[r2SCAN meta-GGA] MgPt₂Zn₂Ga₂ in R3̄m, no. 166: unscreened plasma energy of free electrons = 6.88 eV, least unscreened plasma energy over polarisations = 3.58 eV, lowest plasmon = 15.04 eV, plasmonic quality −ε1/ε2 at 633 nm = 1.4, sunlight absorbed by an opaque piece = 28 %, daylight through a 10 nm film = 44 %
[r2SCAN meta-GGA] Ba2NiRh3Sn4 in P-4m2: mean Bader basin volume (Ba) = 25.3 Å³, mean Bader basin volume (Ni) = 17.6 Å³, mean Bader basin volume (Rh) = 23.9 Å³, mean Bader basin volume (Sn) = 23.1 Å³
[r2SCAN meta-GGA] LaNi₂AsN in Cmcm, no. 63: permittivity at 633 nm (ε1) = 0.06, permittivity at 633 nm (ε2) = 12
[r2SCAN meta-GGA] Cu₄Se₃ in Fd3̄m, no. 227: absorption of a small sphere in water (400 to 700 nm) = 10 μm²/μm³, absorption of a small sphere in water (700 to 1350 nm) = 24 μm²/μm³
[r²SCAN+U] VOF2 in P1: bulk over shear modulus = 0.66, longitudinal sound speed = 5.11 km/s, transverse sound speed = 3.62 km/s, mean sound speed = 3.93 km/s, Debye temperature = 504 K, minimum lattice thermal conductivity = 1.3 W/(m K)
[r2SCAN meta-GGA] Y₃Ni₄Ga₄ in I4̄3m, no. 217: interband ε2 (0.5 eV) = 43, interband ε2 (0.75 eV) = 53, interband ε2 (1 eV) = 26, interband ε2 (1.25 eV) = 24, interband ε2 (1.5 eV) = 26, interband ε2 (2 eV) = 20
[r2SCAN meta-GGA] Na₂Rh₂GeO₆ in C2/m, no. 12: electron mass (at 18° from a) = 1.6 m_e, electron mass (along b) = 3.4 m_e, electron mass (at 18° from the normal to the ab plane) = 3.8 m_e
[r²SCAN+U] Na₄CuPd₃O₈ in C2/m, no. 12: mean Bader charge (Na) = 0.87 e, mean Bader charge (Cu) = 1.11 e, mean Bader charge (Pd) = 1.25 e, mean Bader charge (O) = -1.04 e
[HSE06 hybrid DFT] SrCu₇F₁₂ in Im3̄, no. 204: calculated least direct gap = 0.22 eV
[r²SCAN+rVV10] C₉H₁₆B₁₀O in P1̄, no. 2: electrons per atom (filled shells, O 2p) = 4.6, band centre from the valence band top (filled shells, O 2p) = -5.02 eV
[r²SCAN+rVV10] C₁₈H₁₀Cl₂N₂ in P2₁/c, no. 14: mean Bader charge (C) = 0.09 e, mean Bader charge (H) = 0.16 e, mean Bader charge (N) = -1.34 e, mean Bader charge (Cl) = -0.25 e
[r²SCAN+U shifted to the HSE06 gap] BaGd₂NiO₅ in Immm, no. 71: refractive index at 589 nm (along a) = 2.10, refractive index at 589 nm (along b) = 2.09, refractive index at 589 nm (along c) = 2.13
[r²SCAN+rVV10] RbTlSe in P2₁/m, no. 11: energy above hull = 13 meV/atom, cohesive energy = 2.83 eV/atom, density = 5.58 g/cm³, formation energy with spin-orbit coupling = -0.848 eV/atom
[r2SCAN meta-GGA] Li4Pt3Si in R32 (remark: metallic, and in good metals electrons carry most of the heat): bulk over shear modulus = 2.43, longitudinal sound speed = 3.97 km/s, transverse sound speed = 2.05 km/s, mean sound speed = 2.29 km/s, Debye temperature = 282 K, minimum lattice thermal conductivity = 0.77 W/(m K)
[r²SCAN+U+rVV10] KAgMnBr6 in P312: electron density of states mass = 5.6 m_e, effective density of conduction states at 300 K = 3.4e+20 per cm³, distance to the next conduction band of its spin = 0.15 eV, hole mass = 7.8 m_e, hole density of states mass = 7.7 m_e, effective density of valence states at 300 K = 5.4e+20 per cm³
[r²SCAN+rVV10 shifted to the HSE06 gap] TlPbScCl₆ in P3̄1c, no. 163: onset of direct absorption at 1 per μm = 4.55 eV, calculated onset above band gap = 0.07 eV, onset of direct absorption at 10 per μm = 4.73 eV, direct absorption at 589 nm = 0.00 per μm, efficiency of an ideal solar cell 0.5 μm thick by direct absorption = 0.0 %